First-principles data

With r2SCAN meta-GGA, we obtain for NaSr2ReO6 (P2_1/c, No. 14) a Na-site Vzz of -0.36 ×10²¹ V/m², a Na quadrupolar asymmetry parameter ηQ of 0.74, a magnitude of CQ(Na) of 0.909 MHz, a highest nuclear quadrupole resonance frequency of sodium of 0.495 MHz, a Sr-site Vzz of -4.03 ×10²¹ V/m² and a Sr quadrupolar asymmetry parameter ηQ of 0.28.
With r2SCAN meta-GGA, we obtain for Fe3Rh2Ir6 (P-1, No. 2) a Fermi-level density of states g(EF) in the presence of SOC of 0.79 per eV per atom and a cohesive energy per atom with spin-orbit coupling (SOC) of 5.79 eV/atom.
Calculations on YRuB2 (Pnma, No. 62) with r2SCAN meta-GGA yield a V/N of 12.4 Å3/atom.
Calculations on Y4CuGa12 (Im-3m, No. 229) with r2SCAN meta-GGA yield an intensity reflection coefficient at 450 nm of 69 %, an intensity reflection coefficient at 550 nm of 71 %, an intensity reflection coefficient at 633 nm of 71 % and an intensity reflection coefficient at 650 nm of 71 %.
With r²SCAN+rVV10, we obtain for KCaBiCl6 (P-31c, No. 163) an electron DOS mass mde of 2.8 m_e, a conduction band effective density of states Nc at room temperature of 1.2e+20 cm⁻³, an energy separation between the two lowest conduction bands of 0.00 eV, a mh* of 20 m_e, a hole DOS effective mass of 20 m_e and an effective valence band density of states (300 K) of 2.3e+21 cm⁻³.
Calculations on Fr2KPuBr6 (Fm-3m, No. 225) with r²SCAN+U yield a shortest Pu–Br distance of 2.86 Å, a shortest K–Br distance of 3.12 Å and a shortest Fr–Br distance of 4.23 Å.
With r2SCAN meta-GGA, we obtain for Sc5Ni4Rh (P4/mmm, No. 123) a width of the hyperbolic frequency range of 0.00 eV and a ⟨ε2^inter⟩ (800–2500 nm) of 21.
Calculations on Ba2YbNbO6 (Fm-3m, No. 225) with HSE06 hybrid DFT yield a calculated band gap of 4.51 eV.
Calculations on K2Na4Be2O5 (P42/mnm) with r2SCAN meta-GGA yield a rigidity modulus of 19.7 GPa, a Young's modulus of 53.2 GPa, a Poisson coefficient of 0.35, a density of 2.55 g cm⁻³, a bulk modulus −V(∂P/∂V) of 60.2 GPa and a universal anisotropy factor AU of 3.7.
With r²SCAN+rVV10, we obtain for C5H3CdN5O2 (P2_1/c, No. 14) an average QTAIM atomic volume of Cd of 15.1 Å3, an average QTAIM atomic volume of C of 8.4 Å3, an average QTAIM atomic volume of O of 15.4 Å3, an average QTAIM atomic volume of N of 14.9 Å3 and an average QTAIM atomic volume of H of 6.0 Å3.
Calculations on YCo2SiP (I4mm, No. 107) with r2SCAN meta-GGA yield a d ln M/d ln V of 1.52 and a bulk modulus −V(∂P/∂V) of 154 GPa.
With r2SCAN meta-GGA, we obtain for SrRuGa6 (P4/mmm, No. 123) a ħω_p of 4.83 eV, a root-mean-square Fermi velocity of 6.35 ×10⁵ m/s, a resistivity–mean free path product (ρλ) of 14.1 ×10⁻¹⁶ Ω m², a minimum plasma frequency of 4.19 eV, a maximum Drude plasma frequency of 5.12 eV and a ρ0λ along the best axis of 12.7 ×10⁻¹⁶ Ω m².
Calculations on Ca2CuGa7 (P4mm) with r2SCAN meta-GGA yield a Fermi-level DOS projected onto Ca 3d orbitals (per eV per Ca atom) of 0.17, a Fermi-level DOS projected onto Cu 3d orbitals (per eV per Cu atom) of 0.059, a Fermi-level DOS projected onto Ga 4s orbitals (per eV per Ga atom) of 0.035 and a Fermi-level DOS projected onto Ga 4p orbitals (per eV per Ga atom) of 0.18.
With r2SCAN meta-GGA, we obtain for La2CoAg (Amm2, No. 38) a ħω_p of 1.93 eV, a root-mean-square Fermi velocity of 2.37 ×10⁵ m/s, a resistivity–mean free path product (ρλ) of 33.5 ×10⁻¹⁶ Ω m², a minimum plasma frequency of 1.67 eV, a maximum Drude plasma frequency of 2.14 eV and a ρ0λ along the best axis of 27.4 ×10⁻¹⁶ Ω m².
With r2SCAN meta-GGA, we obtain for Li2MgHg4Cd (R-3m, No. 166) a maximum ρλ over the transport axes of 11.8 ×10⁻¹⁶ Ω m².
Calculations on Ag2CuGeSe4 (I-4, No. 82) with r2SCAN meta-GGA yield a shortest Cu–Se distance of 2.38 Å, a shortest Ge–Se distance of 2.39 Å and a shortest Ag–Se distance of 2.61 Å.
With r²SCAN+rVV10, we obtain for Ag3HfTe4 (P-43m, No. 215) a per-atom electron population of the occupied Te(5p) states of 4.5 and an occupied Te 5p band center relative to the Fermi level of -2.12 eV.
With r2SCAN meta-GGA, we obtain for Mg2AgSn2 (Cmmm, No. 65) a maximum ρλ over the transport axes of 12.2 ×10⁻¹⁶ Ω m².
With r2SCAN meta-GGA, we obtain for Li2YbSnO4 (Imm2, No. 44) an E_f of -2.27 eV/atom.
With r2SCAN meta-GGA, we obtain for SrAg2Ga2 (I4/mmm, No. 139) a Ga-site Vzz of -3.87 ×10²¹ V/m², a Ga quadrupolar asymmetry parameter ηQ of 0.00, a magnitude of CQ(Ga) of 16.0 MHz and a highest nuclear quadrupole resonance frequency of gallium of 8.00 MHz.
With r2SCAN meta-GGA, we obtain for LaY3Al4 (P4/mmm, No. 123) a real dielectric function ε1(633 nm) of -2.8 and an Im(ε) at 633 nm of 32.
Calculations on BaMg2P2 (I4/mmm) with r2SCAN meta-GGA yield a ΔE_hull of 31 meV/atom, an E_coh of 3.55 eV/atom and a density of 3.41 g cm⁻³.
With r2SCAN meta-GGA, we obtain for Nb2AuGa (P4/mmm) a per-atom electron population of the occupied Nb(4d) states of 4.3, an occupied Nb 4d band center relative to the Fermi level of -2.13 eV, a per-atom electron population of the occupied Au(5d) states of 9.4, an occupied Au 5d band center relative to the Fermi level of -5.39 eV, a per-atom electron population of the occupied Ga(4s) states of 1.1 and an occupied Ga 4s band center relative to the Fermi level of -7.17 eV.
Calculations on CrSbS3 (Pnma, No. 62) with r²SCAN+rVV10 yield a per-atom electron population of the occupied Cr(3d) states of 4.7, a centroid of the occupied Cr 3d PDOS (E_VBM = 0) of -2.22 eV, a per-atom electron population of the occupied Sb(5s) states of 1.8, a centroid of the occupied Sb 5s PDOS (E_VBM = 0) of -8.58 eV, a per-atom electron population of the occupied Sb(5p) states of 2.4 and a per-atom electron population of the occupied S(3p) states of 4.6.